Relaxed structures from a DFT study of these cases:
- tris(tert-butoxy)(hydroxy)silane adsorbed on a full inhibitor layer of aniline (bound by aniline → C6H6N* + ½ H2; 2.7 per nm²) on bare W(110)
- the reaction [C6H6N]* + Si(OH)(OtBu)3 → OH* + [C6H6N]Si(OtBu)3* (Si(OH)(OtBu)3 = tris(tert-butoxy)(hydroxy)silane) at a full inhibitor layer of aniline (bound by aniline → C6H6N* + ½ H2; 2.7 per nm²) on bare W(110)
- the reaction Si(OH)(OtBu)3 → Si(OtBu)3* + OH* (Si(OH)(OtBu)3 = tris(tert-butoxy)(hydroxy)silane) at a full inhibitor layer of aniline (bound by aniline → C6H6N* + ½ H2; 2.7 per nm²) on bare W(110)
- the reaction Si(OH)(OtBu)3 → Si(OH)(OtBu)2* + OtBu* (Si(OH)(OtBu)3 = tris(tert-butoxy)(hydroxy)silane) at a full inhibitor layer of aniline (bound by aniline → C6H6N* + ½ H2; 2.7 per nm²) on bare W(110)
- tris(tert-butoxy)(hydroxy)silane adsorbed on a full inhibitor layer of aniline (bound by aniline → C6H6N* + ½ H2; 2.7 per nm²), less one molecule per cell, on bare W(110)
- the reaction [C6H6N]* + Si(OH)(OtBu)3 → OH* + [C6H6N]Si(OtBu)3* (Si(OH)(OtBu)3 = tris(tert-butoxy)(hydroxy)silane) at a full inhibitor layer of aniline (bound by aniline → C6H6N* + ½ H2; 2.7 per nm²), less one molecule per cell, on bare W(110)
- the reaction Si(OH)(OtBu)3 → Si(OH)(OtBu)2* + OtBu* (Si(OH)(OtBu)3 = tris(tert-butoxy)(hydroxy)silane) at a full inhibitor layer of aniline (bound by aniline → C6H6N* + ½ H2; 2.7 per nm²), less one molecule per cell, on bare W(110)
- the reaction Si(OH)(OtBu)3 → Si(OtBu)3* + OH* (Si(OH)(OtBu)3 = tris(tert-butoxy)(hydroxy)silane) at a full inhibitor layer of aniline (bound by aniline → C6H6N* + ½ H2; 2.7 per nm²), less one molecule per cell, on bare W(110)

They can include metastable forms and reference structures, such as a clean host or a free molecule. Learned potentials proposed many of the starting structures, and made any amorphous part.

A slab (C36H52N4O4SiW84), relaxed in r2SCAN+rVV10 with the first 42 atoms held:
181
Lattice="12.9382 0 0 -5.9863 11.47 0 0 0 30" pbc="T T F"
W 3.862 0.273 6
W 11.586 0.819 6
W 6.373 1.365 6
W 1.159 1.912 6
W 8.883 2.458 6
W 3.669 3.004 6
W -1.545 3.55 6
W 6.179 4.096 6
W 0.965 4.643 6
W 8.69 5.189 6
W 3.476 5.735 6
W -1.738 6.281 6
W 5.986 6.827 6
W 0.772 7.374 6
W 8.497 7.92 6
W 3.283 8.466 6
W -1.931 9.012 6
W 5.793 9.558 6
W 0.579 10.104 6
W -4.635 10.651 6
W 3.09 11.197 6
W 0 0 8.235
W 7.724 0.546 8.235
W 2.51 1.092 8.235
W 10.235 1.639 8.235
W 5.021 2.185 8.235
W -0.193 2.731 8.235
W 7.531 3.277 8.235
W 2.317 3.823 8.235
W 10.042 4.37 8.235
W 4.828 4.916 8.235
W -0.386 5.462 8.235
W 7.338 6.008 8.235
W 2.124 6.554 8.235
W -3.09 7.101 8.235
W 4.635 7.647 8.235
W -0.579 8.193 8.235
W 7.145 8.739 8.235
W 1.931 9.285 8.235
W -3.283 9.832 8.235
W 4.441 10.378 8.235
W -0.772 10.924 8.235
W 3.872 0.273 10.443
W 0.758 7.401 10.432
W 3.288 8.451 10.44
W 0.589 10.109 10.425
W 3.118 11.172 10.417
W 11.592 0.84 10.469
W 6.351 1.367 10.463
W 1.153 1.914 10.529
W 8.893 2.468 10.487
W 3.638 3.011 10.485
W -1.556 3.552 10.458
W 6.202 4.076 10.461
W 0.962 4.645 10.496
W 8.693 5.183 10.483
W 3.459 5.743 10.483
W -1.754 6.287 10.476
W 5.994 6.82 10.462
W 8.491 7.921 10.488
W -1.93 9.023 10.476
W 5.809 9.554 10.517
W -4.632 10.655 10.504
W 7.854 0.537 12.572
W 10.258 1.723 12.626
W 4.846 4.863 12.627
W -0.391 5.523 12.558
W -0.606 8.229 12.634
W -3.279 9.797 12.629
W 4.402 10.422 12.585
W 2.643 1.05 12.706
W 5.044 2.154 12.665
W -0.186 2.78 12.686
W 7.517 3.281 12.73
W 9.992 4.374 12.714
W 7.291 6 12.663
W 2.067 6.56 12.663
W -3.059 7.124 12.691
W 4.614 7.63 12.708
W 7.091 8.735 12.703
W 1.923 9.234 12.652
W -0.68 10.93 12.697
W 12.8 0.018 12.838
W 2.277 3.894 12.853
N 6.295 2.128 14.383
N 1.035 3.058 14.44
N 2.642 5.561 14.426
N -3.002 5.765 14.434
C 6.649 0.726 14.546
C 4.015 5.983 14.59
C -5.074 10.336 14.618
C 2.511 10.523 14.584
C -3.713 10.991 14.584
C 8.073 0.459 14.713
C 1.042 1.653 14.665
C 0.145 9.775 14.686
C 2.325 0.981 14.821
C 4.967 4.913 14.806
C 6.381 5.264 14.841
C 5.782 7.691 14.825
C 1.574 9.431 14.802
C -0.34 11.156 14.827
H 9.049 5.647 14.915
C 6.807 6.635 14.874
C 4.374 7.36 14.878
H 3.549 10.347 14.916
C -0.19 1.017 15.042
H 7.896 9.298 14.962
H -0.521 9.008 15.089
H -2.932 10.442 15.12
C 6.711 11.084 15.096
H 0.731 3.614 15.231
H 8.683 1.128 15.309
H 6.102 2.597 15.27
H 4.613 4.03 15.323
H -1.117 4.161 15.321
H 7.047 4.548 15.311
H 2.083 5.589 15.277
H 6.033 8.616 15.33
H 11.904 1.618 15.364
C -2.024 6.072 15.428
H 3.674 8.014 15.382
H 3.02 1.386 15.549
H 7.697 6.86 15.458
H 1.831 8.614 15.468
H 5.867 10.581 15.549
H -1.182 11.386 15.474
H 8.973 3.237 15.71
C -1.054 5.137 15.79
H -2.832 8.013 15.835
C -2.062 7.296 16.104
O 8.781 3.633 16.573
H 4.162 2.798 16.807
C -0.102 5.446 16.762
H 3.939 10.466 17.024
H 1.45 10.741 17.049
H 0.624 4.699 17.07
C -1.109 7.604 17.065
H 5.452 4.909 17.389
C -0.111 6.687 17.387
H -1.139 8.568 17.562
O 6.604 2.527 17.733
O 8.977 1.319 17.751
H 4.301 1.369 17.842
C 4.247 2.46 17.841
Si 8.215 2.752 17.827
H 9.561 5.693 17.972
H 10.984 3.599 18.109
H 0.632 6.928 18.138
C 3.996 10.683 18.092
C 1.502 10.904 18.125
H 4.941 11.19 18.296
H 6.644 0.06 18.415
H 3.346 2.767 18.377
C 5.478 4.571 18.425
C 8.81 0.096 18.501
C 5.49 3.048 18.496
H 3.976 9.737 18.637
H 1.415 9.938 18.628
H 4.597 4.963 18.938
H 6.368 4.978 18.907
C 9.53 5.733 19.061
O 8.495 3.575 19.196
C 10.934 3.659 19.198
H 8.59 6.194 19.371
H -2.582 6.359 19.403
H -1.147 4.242 19.541
H 11.009 2.652 19.61
C 9.641 4.331 19.642
C 5.584 2.575 19.943
C 8.863 0.386 19.996
H 5.597 1.484 19.988
H 9.812 0.851 20.266
H 8.055 1.055 20.295
H 6.487 2.962 20.414
H 4.717 2.927 20.505
H 2.778 10.925 20.559
C 9.543 4.36 21.161
H 8.6 4.816 21.467
H 9.585 3.346 21.563
H -2.574 4.94 21.586

A slab (C36H52N4O4SiW84), relaxed in r2SCAN+rVV10 with the first 42 atoms held:
181
Lattice="12.9382 0 0 -5.9863 11.47 0 0 0 30" pbc="T T F"
W 3.862 0.273 6
W 11.586 0.819 6
W 6.373 1.365 6
W 1.159 1.912 6
W 8.883 2.458 6
W 3.669 3.004 6
W -1.545 3.55 6
W 6.179 4.096 6
W 0.965 4.643 6
W 8.69 5.189 6
W 3.476 5.735 6
W -1.738 6.281 6
W 5.986 6.827 6
W 0.772 7.374 6
W 8.497 7.92 6
W 3.283 8.466 6
W -1.931 9.012 6
W 5.793 9.558 6
W 0.579 10.104 6
W -4.635 10.651 6
W 3.09 11.197 6
W 0 0 8.235
W 7.724 0.546 8.235
W 2.51 1.092 8.235
W 10.235 1.639 8.235
W 5.021 2.185 8.235
W -0.193 2.731 8.235
W 7.531 3.277 8.235
W 2.317 3.823 8.235
W 10.042 4.37 8.235
W 4.828 4.916 8.235
W -0.386 5.462 8.235
W 7.338 6.008 8.235
W 2.124 6.554 8.235
W -3.09 7.101 8.235
W 4.635 7.647 8.235
W -0.579 8.193 8.235
W 7.145 8.739 8.235
W 1.931 9.285 8.235
W -3.283 9.832 8.235
W 4.441 10.378 8.235
W -0.772 10.924 8.235
W 3.872 0.273 10.443
W 0.758 7.402 10.434
W 3.288 8.451 10.442
W 0.589 10.108 10.424
W 3.118 11.172 10.417
W 11.593 0.84 10.47
W 6.35 1.366 10.463
W 1.153 1.914 10.53
W 8.893 2.468 10.486
W 3.638 3.01 10.485
W -1.556 3.551 10.457
W 6.202 4.076 10.461
W 0.962 4.646 10.496
W 8.694 5.183 10.483
W 3.458 5.743 10.483
W -1.754 6.287 10.476
W 5.994 6.819 10.463
W 8.492 7.921 10.488
W -1.93 9.023 10.476
W 5.81 9.555 10.518
W -4.631 10.655 10.504
W 7.854 0.538 12.57
W 10.26 1.723 12.626
W 4.845 4.863 12.625
W -0.39 5.522 12.557
W -0.606 8.229 12.632
W -3.278 9.796 12.63
W 4.403 10.423 12.585
W 2.644 1.049 12.708
W 5.044 2.154 12.666
W -0.186 2.781 12.686
W 7.518 3.28 12.728
W 9.993 4.374 12.714
W 7.291 6 12.663
W 2.067 6.56 12.665
W -3.059 7.123 12.69
W 4.614 7.63 12.709
W 7.093 8.735 12.703
W 1.923 9.235 12.659
W -0.68 10.929 12.696
W 12.802 0.017 12.843
W 2.277 3.893 12.852
N 6.295 2.125 14.383
N 1.037 3.054 14.439
N 2.646 5.561 14.426
N -3.003 5.764 14.434
C 6.654 0.725 14.546
C 4.019 5.982 14.59
C -5.065 10.332 14.622
C 2.52 10.526 14.588
C -3.704 10.989 14.587
C 8.078 0.462 14.712
C 1.048 1.648 14.664
C 0.158 9.77 14.679
C 2.331 0.979 14.823
C 4.97 4.912 14.804
C 6.384 5.263 14.841
C 5.786 7.691 14.824
C 1.588 9.433 14.807
C -0.334 11.15 14.822
H 9.047 5.644 14.915
C 6.81 6.633 14.874
C 4.378 7.359 14.878
H 3.558 10.355 14.919
C -0.183 1.011 15.045
H 7.906 9.294 14.964
H -0.506 8.999 15.079
H -2.922 10.442 15.124
C 6.72 11.079 15.101
H 0.735 3.61 15.233
H 8.688 1.134 15.303
H 6.101 2.595 15.27
H 4.616 4.03 15.323
H -1.114 4.164 15.322
H 7.049 4.547 15.313
H 2.088 5.587 15.279
H 6.037 8.616 15.329
H 11.912 1.612 15.369
C -2.025 6.073 15.428
H 3.679 8.012 15.385
H 7.701 6.858 15.456
H 1.846 8.617 15.475
H -1.17 11.374 15.48
H 3.027 1.386 15.551
H 5.878 10.575 15.555
H 8.96 3.217 15.701
C -1.052 5.142 15.788
H -2.838 8.013 15.835
C -2.064 7.298 16.102
O 8.788 3.61 16.57
H 4.16 2.844 16.83
C -0.096 5.456 16.754
H 3.877 10.418 17.038
H 0.636 4.712 17.059
C -1.109 7.611 17.059
H 1.389 10.736 17.052
H 5.483 4.944 17.377
C -0.104 6.699 17.375
H -1.14 8.576 17.554
O 8.947 1.29 17.749
O 6.599 2.543 17.749
Si 8.215 2.739 17.828
H 4.269 1.433 17.892
C 4.241 2.525 17.87
H 9.634 5.666 17.998
H 10.999 3.535 18.059
H 0.645 6.946 18.119
C 3.931 10.638 18.105
C 1.441 10.902 18.128
H 4.884 11.129 18.312
H 6.593 0.072 18.416
H 3.35 2.863 18.402
C 5.519 4.618 18.418
C 8.759 0.074 18.504
C 5.5 3.097 18.509
H 1.338 9.939 18.634
H 3.892 9.695 18.654
H 4.655 5.037 18.939
H 6.425 5.013 18.879
C 10.968 3.564 19.149
C 9.627 5.682 19.088
O 8.525 3.557 19.193
H 8.709 6.166 19.429
H -2.458 6.273 19.425
H 11.017 2.543 19.53
H -1.089 4.109 19.496
C 9.704 4.264 19.634
C 8.812 0.369 19.999
H 5.583 1.551 20.02
C 5.593 2.641 19.961
H 9.769 0.817 20.27
H 8.017 1.056 20.292
H 6.506 3.015 20.423
H 4.737 3.018 20.524
H 2.706 10.913 20.565
C 9.638 4.26 21.155
H 9.656 3.236 21.533
H 8.716 4.737 21.491
H -2.453 4.803 21.577

A slab (C36H52N4O4SiW84), relaxed in r2SCAN+rVV10 with the first 42 atoms held:
181
Lattice="12.9382 0 0 -5.9863 11.47 0 0 0 30" pbc="T T F"
W 3.862 0.273 6
W 11.586 0.819 6
W 6.373 1.365 6
W 1.159 1.912 6
W 8.883 2.458 6
W 3.669 3.004 6
W -1.545 3.55 6
W 6.179 4.096 6
W 0.965 4.643 6
W 8.69 5.189 6
W 3.476 5.735 6
W -1.738 6.281 6
W 5.986 6.827 6
W 0.772 7.374 6
W 8.497 7.92 6
W 3.283 8.466 6
W -1.931 9.012 6
W 5.793 9.558 6
W 0.579 10.104 6
W -4.635 10.651 6
W 3.09 11.197 6
W 0 0 8.235
W 7.724 0.546 8.235
W 2.51 1.092 8.235
W 10.235 1.639 8.235
W 5.021 2.185 8.235
W -0.193 2.731 8.235
W 7.531 3.277 8.235
W 2.317 3.823 8.235
W 10.042 4.37 8.235
W 4.828 4.916 8.235
W -0.386 5.462 8.235
W 7.338 6.008 8.235
W 2.124 6.554 8.235
W -3.09 7.101 8.235
W 4.635 7.647 8.235
W -0.579 8.193 8.235
W 7.145 8.739 8.235
W 1.931 9.285 8.235
W -3.283 9.832 8.235
W 4.441 10.378 8.235
W -0.772 10.924 8.235
W 3.861 0.238 10.435
W 6.356 1.363 10.43
W 6.211 4.106 10.426
W 0.771 7.406 10.449
W 3.29 8.457 10.447
W 11.58 0.826 10.457
W 1.148 1.91 10.501
W 8.889 2.46 10.5
W 3.656 3.001 10.482
W -1.566 3.539 10.459
W 0.968 4.641 10.488
W 8.711 5.205 10.471
W 3.459 5.744 10.486
W -1.749 6.275 10.485
W 5.996 6.834 10.463
W 8.494 7.924 10.496
W -1.93 8.999 10.461
W 5.8 9.558 10.516
W 0.578 10.126 10.487
W -4.631 10.637 10.477
W 3.094 11.184 10.492
W 5.012 2.184 12.563
W -0.168 2.753 12.639
W 7.464 3.318 12.571
W 4.864 4.832 12.616
W -0.369 5.477 12.565
W -0.569 8.181 12.627
W 4.384 10.404 12.629
W -0.741 10.92 12.608
W 12.901 0.035 12.713
W 7.67 0.662 12.747
W 2.616 1.056 12.661
W 10.199 1.665 12.677
W 7.328 6.032 12.667
W 2.111 6.529 12.686
W -3.05 7.103 12.705
W 4.65 7.594 12.726
W 7.091 8.793 12.741
W 1.961 9.183 12.732
W -3.299 9.797 12.698
W 10.063 4.376 12.775
W 2.257 3.842 12.86
N 1.01 2.791 14.422
O 10.1 2.901 14.401
N 2.68 5.468 14.438
N -2.843 5.825 14.455
C 1.228 1.377 14.605
C 4.08 5.813 14.598
C 3.093 10.116 14.628
C 0.477 11.289 14.614
C 8.925 0.114 14.731
C 6.426 5 14.715
C 0.629 9.806 14.679
C 2.59 0.935 14.834
C 4.991 4.699 14.791
C 6.928 6.344 14.845
C 5.947 7.438 14.78
C -3.172 10.949 14.795
C 0.121 0.494 14.896
C 7.622 0.679 14.945
H 9.261 2.775 14.881
C 4.512 7.184 14.868
C 1.94 9.257 14.906
C -4.269 10.002 14.894
C 7.308 10.549 14.897
H 5.544 0.232 15.033
H 9.247 5.624 14.982
H 4.032 9.727 15.033
H 7.092 4.221 15.089
H -0.193 9.238 15.111
H 9.742 0.656 15.195
H -2.242 10.616 15.249
H 12.149 0.904 15.314
H 0.745 3.294 15.265
H 4.645 3.822 15.333
H 2.128 5.499 15.295
H 6.265 8.327 15.311
H 3.226 1.573 15.437
C -1.774 5.97 15.402
H 6.539 9.976 15.394
H 6.696 2.389 15.495
H -1.364 3.88 15.513
H 7.784 6.518 15.492
H 3.9 7.813 15.506
H 2.032 8.356 15.499
H -4.105 9.111 15.494
H -2.046 8.081 15.58
N 7.485 1.825 15.79
C -1.073 4.857 15.877
C -1.475 7.227 15.936
H 4.888 1.266 16.794
C -0.083 5.009 16.848
C -0.477 7.374 16.892
H 5.225 10.958 16.906
H 11.523 1.971 17.169
H 0.427 4.132 17.239
H 8.904 6.106 17.208
H 6.506 5.344 17.337
C 0.231 6.267 17.348
H -0.247 8.357 17.284
H 0.556 10.867 17.27
Si 7.971 2.012 17.443
O 9.158 0.924 17.582
O 8.453 3.553 17.62
C 4.579 1.238 17.841
H 3.75 0.532 17.929
H 4.197 10.065 18.038
C 4.926 10.873 17.952
H 4.224 2.233 18.121
H 1.004 6.383 18.1
C 11.279 1.869 18.228
C 9.078 5.752 18.225
H -2.821 5.428 18.295
C 0.264 10.906 18.322
C 10.3 0.716 18.424
C 6.68 5.032 18.368
H -0.533 10.177 18.486
H 5.81 10.621 18.541
O 6.795 1.803 18.554
H 10.845 2.812 18.56
H 6.009 4.207 18.608
C 8.132 4.609 18.56
C 5.756 0.823 18.713
H -0.737 1.687 18.784
H 8.922 6.589 18.908
H 1.126 10.618 18.927
H 6.446 5.873 19.025
C 9.857 0.604 19.878
C 8.374 4.142 19.991
H 3.175 11.241 19.999
H 9.418 3.853 20.127
C 5.377 0.86 20.187
H 9.36 1.518 20.204
H 7.731 3.298 20.238
H 4.557 0.169 20.391
H 10.719 0.431 20.525
H 5.064 1.867 20.467
H 8.159 4.957 20.685
H 6.232 0.579 20.804

A slab (C36H52N4O4SiW84), relaxed in r2SCAN+rVV10 with the first 42 atoms held:
181
Lattice="12.9382 0 0 -5.9863 11.47 0 0 0 30" pbc="T T F"
W 3.862 0.273 6
W 11.586 0.819 6
W 6.373 1.365 6
W 1.159 1.912 6
W 8.883 2.458 6
W 3.669 3.004 6
W -1.545 3.55 6
W 6.179 4.096 6
W 0.965 4.643 6
W 8.69 5.189 6
W 3.476 5.735 6
W -1.738 6.281 6
W 5.986 6.827 6
W 0.772 7.374 6
W 8.497 7.92 6
W 3.283 8.466 6
W -1.931 9.012 6
W 5.793 9.558 6
W 0.579 10.104 6
W -4.635 10.651 6
W 3.09 11.197 6
W 0 0 8.235
W 7.724 0.546 8.235
W 2.51 1.092 8.235
W 10.235 1.639 8.235
W 5.021 2.185 8.235
W -0.193 2.731 8.235
W 7.531 3.277 8.235
W 2.317 3.823 8.235
W 10.042 4.37 8.235
W 4.828 4.916 8.235
W -0.386 5.462 8.235
W 7.338 6.008 8.235
W 2.124 6.554 8.235
W -3.09 7.101 8.235
W 4.635 7.647 8.235
W -0.579 8.193 8.235
W 7.145 8.739 8.235
W 1.931 9.285 8.235
W -3.283 9.832 8.235
W 4.441 10.378 8.235
W -0.772 10.924 8.235
W 3.864 0.239 10.437
W 6.357 1.364 10.433
W 6.212 4.106 10.426
W 0.771 7.404 10.448
W 3.292 8.457 10.448
W 11.579 0.825 10.458
W 1.148 1.91 10.499
W 8.889 2.46 10.503
W 3.655 2.999 10.482
W -1.568 3.541 10.46
W 0.968 4.64 10.488
W 8.708 5.205 10.473
W 3.458 5.743 10.484
W -1.749 6.274 10.485
W 5.995 6.834 10.462
W 8.491 7.923 10.494
W -1.928 9 10.458
W 5.799 9.557 10.513
W 0.579 10.126 10.49
W -4.631 10.639 10.474
W 3.093 11.184 10.493
W 5.007 2.174 12.565
W -0.173 2.751 12.633
W 7.462 3.325 12.582
W 4.86 4.826 12.605
W -0.367 5.476 12.568
W -0.564 8.181 12.624
W 4.379 10.399 12.633
W -0.734 10.92 12.617
W 12.895 0.038 12.707
W 2.612 1.047 12.668
W 10.201 1.663 12.68
W 7.331 6.036 12.683
W 2.117 6.527 12.683
W -3.046 7.107 12.692
W 4.659 7.588 12.729
W 7.101 8.797 12.741
W 1.962 9.175 12.727
W -3.297 9.798 12.686
W 7.665 0.676 12.76
W 10.055 4.377 12.785
W 2.252 3.835 12.857
N 1 2.769 14.415
O 10.141 2.893 14.408
N 2.678 5.461 14.433
N -2.833 5.851 14.443
C 1.2 1.351 14.59
C 4.082 5.781 14.595
C 3.125 10.075 14.622
C 0.507 11.27 14.625
C 8.975 0.078 14.7
C 6.409 4.918 14.651
C 0.657 9.792 14.703
C 2.558 0.901 14.831
C 4.968 4.646 14.77
C 6.95 6.251 14.847
C 5.987 7.364 14.78
C -3.215 10.914 14.77
C 0.084 0.481 14.896
C 7.669 0.663 14.928
H 9.324 2.727 14.914
C 4.542 7.146 14.867
C 1.962 9.232 14.906
C -4.325 9.971 14.871
C 7.259 10.535 14.894
H 7.057 4.103 14.991
H 9.244 5.765 14.977
H 4.06 9.676 15.027
H 5.592 0.215 15.08
H -0.167 9.224 15.129
H 9.782 0.612 15.193
H -2.29 10.572 15.226
H 12.122 0.901 15.33
H 0.748 3.267 15.264
H 4.619 3.768 15.308
H 2.122 5.504 15.287
H 6.331 8.247 15.305
H -1.203 3.976 15.365
C -1.756 6.033 15.37
H 6.483 9.963 15.385
H 3.183 1.525 15.456
H 3.952 7.776 15.526
H 2.056 8.321 15.483
H -4.164 9.083 15.475
H 7.758 6.377 15.569
H 6.811 2.348 15.663
H -2.18 8.108 15.685
C -0.956 4.953 15.759
N 7.591 1.738 15.884
C -1.545 7.276 15.978
H 8.804 4.23 16.507
H 4.727 1.506 16.724
C 0.043 5.126 16.718
C -0.534 7.445 16.918
H 0.622 4.271 17.057
C 0.273 6.372 17.286
H 3.448 9.548 17.278
H -1.457 10.512 17.327
H -0.367 8.419 17.362
H 5.493 10.98 17.396
H 9.997 3.439 17.545
C 9.248 4.234 17.504
H 6.604 5.021 17.464
Si 7.746 1.39 17.582
O 9.2 0.689 17.713
H 9.758 5.188 17.651
C 4.641 1.733 17.788
H 3.578 1.821 18.026
H 5.125 2.69 17.986
H 1.054 6.506 18.025
O 6.625 0.352 18.157
C 3.185 9.816 18.303
O 7.537 2.758 18.425
C 7.085 5.085 18.443
H 2.097 9.815 18.392
C -1.468 10.78 18.386
C 5.252 11.221 18.434
C 5.276 0.611 18.603
C 8.183 4.037 18.568
H 7.497 6.09 18.555
C 3.745 11.192 18.643
H 11.636 0.744 18.656
H -2.508 10.877 18.703
H 3.6 9.062 18.976
H -1.002 9.976 18.956
H 5.741 10.492 19.082
H 6.328 4.932 19.215
H 9.617 3.344 20.027
C 8.808 4.073 19.956
C 9.376 0.116 20.071
C 5.317 0.972 20.082
H 8.293 0.13 20.208
H 5.915 1.871 20.233
H 9.219 5.063 20.163
H 9.772 1.106 20.305
H 4.308 1.152 20.458
H 5.758 0.155 20.657
H 8.059 3.838 20.715
H 3.818 10.871 20.776

A slab (C24H24N4W84), relaxed in r2SCAN+rVV10 with the first 42 atoms held:
136
Lattice="12.9382 0 0 -5.9863 11.47 0 0 0 25" pbc="T T F"
W 3.862 0.273 6
W 11.586 0.819 6
W 6.373 1.365 6
W 1.159 1.912 6
W 8.883 2.458 6
W 3.669 3.004 6
W -1.545 3.55 6
W 6.179 4.096 6
W 0.965 4.643 6
W 8.69 5.189 6
W 3.476 5.735 6
W -1.738 6.281 6
W 5.986 6.827 6
W 0.772 7.374 6
W 8.497 7.92 6
W 3.283 8.466 6
W -1.931 9.012 6
W 5.793 9.558 6
W 0.579 10.104 6
W -4.635 10.651 6
W 3.09 11.197 6
W 0 0 8.235
W 7.724 0.546 8.235
W 2.51 1.092 8.235
W 10.235 1.639 8.235
W 5.021 2.185 8.235
W -0.193 2.731 8.235
W 7.531 3.277 8.235
W 2.317 3.823 8.235
W 10.042 4.37 8.235
W 4.828 4.916 8.235
W -0.386 5.462 8.235
W 7.338 6.008 8.235
W 2.124 6.554 8.235
W -3.09 7.101 8.235
W 4.635 7.647 8.235
W -0.579 8.193 8.235
W 7.145 8.739 8.235
W 1.931 9.285 8.235
W -3.283 9.832 8.235
W 4.441 10.378 8.235
W -0.772 10.924 8.235
W 3.859 0.233 10.441
W 6.359 1.375 10.424
W -1.555 3.547 10.44
W 6.212 4.104 10.433
W 11.581 0.834 10.469
W 1.145 1.911 10.505
W 8.882 2.454 10.49
W 3.656 3.001 10.488
W 0.974 4.637 10.496
W 8.704 5.197 10.461
W 3.461 5.745 10.491
W -1.742 6.283 10.478
W 5.998 6.824 10.465
W 0.773 7.407 10.455
W 8.494 7.922 10.502
W 3.286 8.462 10.46
W -1.939 8.996 10.461
W 5.805 9.552 10.509
W 0.579 10.122 10.504
W -4.636 10.641 10.479
W 3.088 11.173 10.484
W 4.997 2.176 12.53
W 10.256 1.683 12.625
W 4.861 4.827 12.617
W -0.368 5.481 12.564
W -0.566 8.174 12.626
W 4.409 10.396 12.621
W -0.795 10.897 12.593
W 12.909 0.013 12.745
W 7.616 0.606 12.692
W 2.601 1.073 12.66
W -0.201 2.755 12.681
W 7.595 3.318 12.659
W 10.04 4.359 12.673
W 7.332 5.99 12.68
W 2.122 6.552 12.685
W -3.059 7.089 12.704
W 4.648 7.596 12.73
W 7.082 8.784 12.714
W -3.306 9.786 12.716
W 1.939 9.207 12.799
W 2.254 3.861 12.868
N 1 2.809 14.442
N 2.708 5.498 14.435
N -2.888 5.703 14.426
C 9.011 0.354 14.549
N 7.253 2.083 14.459
C 1.255 1.401 14.624
C 4.108 5.844 14.593
C 3.273 10.338 14.624
C 5.991 7.459 14.738
C 0.593 11.262 14.688
C 7.643 0.774 14.812
C 2.634 1.004 14.839
H 6.293 2.202 14.802
C 5.015 4.738 14.824
C 6.441 5.027 14.845
C -3.077 11.033 14.822
C 0.184 0.472 14.927
H 9.8 1.034 14.92
H 9.2 5.421 14.905
C 6.954 6.358 14.873
C 4.553 7.218 14.855
C 0.858 9.848 14.931
C -4.12 10.047 14.928
C 7.435 10.538 14.918
H 5.597 0.174 14.981
H -1.079 7.553 15.003
C 2.197 9.435 15.033
H 4.248 10.048 15.041
H 6.31 8.359 15.246
H -2.12 10.732 15.233
H 0.685 3.296 15.281
H 7.082 4.253 15.251
H 2.159 5.517 15.295
C -1.804 5.574 15.332
H 12.214 0.839 15.39
H 3.27 1.67 15.414
H 4.636 3.868 15.352
H 0.085 9.254 15.403
H 6.702 9.94 15.438
C -0.864 6.598 15.488
H 7.838 6.559 15.472
H 3.987 7.845 15.531
H -3.912 9.16 15.518
H 2.425 8.523 15.56
H 10.529 3.629 16.003
C -1.679 4.423 16.127
C 0.189 6.461 16.398
H 0.888 7.28 16.528
C -0.638 4.295 17.032
C 0.312 5.312 17.163
H -0.559 3.399 17.638
H 1.125 5.212 17.873
